{"compound": "ordered CdSe0.25S0.75", "space_group": "R3m", "system": "Cd-site vacancy, 3a site at (0, 0, 0)", "method": "HSE06", "remark": "further charges may be stable", "transition level above valence band (+2/0) [eV]": 0.38, "transition level below conduction band (+2/0) [eV]": 1.34, "transition level above valence band (0/-1) [eV]": 0.79, "transition level below conduction band (0/-1) [eV]": 0.92, "transition level above valence band (-1/-2) [eV]": 0.96, "transition level below conduction band (-1/-2) [eV]": 0.75}
{"compound": "Pb2Ti3O8", "space_group": "C2/m", "system": "Tl replacing Pb", "method": "r2SCAN+rVV10 with HSE06 band edges", "transition level above valence band (+1/-1) [eV]": 0.81, "transition level below conduction band (+1/-1) [eV]": 2.01}
{"compound": "CdTe", "space_group": "P6422", "system": "interstitial Te", "method": "r2SCAN+rVV10 with HSE06 band edges", "transition level above valence band (+2/0) [eV]": 0.09, "transition level below conduction band (+2/0) [eV]": 0.83}
{"compound": "monoclinic HfO2", "space_group": "P21/c", "system": "Ba on Hf's site next to interstitial H", "method": "HSE06", "remark": "the host may rearrange around Ba_Hf–H_i(+1)", "transition level above valence band (+1/-1) [eV]": 1.39, "transition level below conduction band (+1/-1) [eV]": 4.30}
{"compound": "cubic Y2O3", "space_group": "Ia-3", "system": "F replacing O next to Si replacing Y", "method": "PBE0", "transition level above valence band (+3/+2) [eV]": 0.85, "transition level above valence band (+2/0) [eV]": 4.67, "transition level above valence band (0/-1) [eV]": 5.42, "transition level above valence band (-1/-2) [eV]": 5.72}
{"compound": "wurtzite ZnO", "space_group": "P63mc", "system": "Sn replacing Zn next to an O-site vacancy", "method": "PBE0", "remark": "Sn_Zn–v_O(+4) may not be converged", "transition level above valence band (+4/+2) [eV]": 0.39}
{"compound": "Lu4Zr3O12", "space_group": "P1", "system": "interstitial Zr", "method": "DD-RSH-CAM", "transition level above valence band (+1/0) [eV]": 5.63, "transition level below conduction band (+1/0) [eV]": 1.60, "transition level above valence band (0/-1) [eV]": 5.80, "transition level below conduction band (0/-1) [eV]": 1.43}
{"compound": "chalcopyrite BeGeAs2", "system": "Al replacing Ge", "method": "r2SCAN with HSE06 band edges", "transition level above valence band (0/-1) [eV]": 0.04, "transition level below conduction band (0/-1) [eV]": 1.26}
{"compound": "Mg2SiO4", "space_group": "Cmc21", "system": "O-site vacancy, 4a site at (0, 0.29, 0.64)", "method": "DD-RSH-CAM", "remark": "further charges may be stable", "transition level above valence band (+2/+1) [eV]": 5.22, "transition level below conduction band (+2/+1) [eV]": 3.49, "transition level above valence band (+1/0) [eV]": 5.41, "transition level below conduction band (+1/0) [eV]": 3.29}
{"compound": "Nb2NiRuSn2", "space_group": "I-42d", "system": "Ga replacing Sn", "method": "r2SCAN with HSE06 band edges", "transition level above valence band (0/-1) [eV]": 0.01, "transition level below conduction band (0/-1) [eV]": 0.56}
{"compound": "Ag2MgSnS4", "space_group": "I-4", "system": "interstitial H", "method": "r2SCAN with HSE06 band edges", "remark": "further charges may be stable", "transition level above valence band (+1/-1) [eV]": 1.53, "transition level below conduction band (+1/-1) [eV]": 0.39}
{"compound": "In2O3", "space_group": "Pbcn", "system": "Mg on In's site", "method": "DD-RSH-CAM", "transition level above valence band (+2/+1) [eV]": 0.37, "transition level below conduction band (+2/+1) [eV]": 2.99, "transition level above valence band (+1/-1) [eV]": 1.94, "transition level below conduction band (+1/-1) [eV]": 1.42}
{"compound": "La2Si2O7", "space_group": "C2/m", "system": "Mg replacing La", "method": "r2SCAN with HSE06 band edges", "remark": "further charges may be stable", "transition level above valence band (0/-1) [eV]": 1.64, "transition level below conduction band (0/-1) [eV]": 4.59}
{"compound": "trigonal Se", "space_group": "P3121", "system": "Sb on a lattice site", "method": "HSE06", "transition level above valence band (0/-1) [eV]": 0.81, "transition level below conduction band (0/-1) [eV]": 0.76}
{"compound": "BeSiAsP", "space_group": "Cc", "system": "O replacing As", "method": "r2SCAN with HSE06 band edges", "transition level above valence band (+1/0) [eV]": 1.18, "transition level below conduction band (+1/0) [eV]": 0.53, "transition level above valence band (0/-1) [eV]": 1.28, "transition level below conduction band (0/-1) [eV]": 0.43}
{"compound": "CaMg3SiN4", "space_group": "I41/a", "system": "C replacing N, on the 16f position with (x, y, z) = (0.05, 0.43, 0.7)", "method": "r2SCAN with HSE06 band edges", "transition level above valence band (+1/0) [eV]": 0.95, "transition level below conduction band (+1/0) [eV]": 2.76, "transition level above valence band (0/-1) [eV]": 1.66, "transition level below conduction band (0/-1) [eV]": 2.04}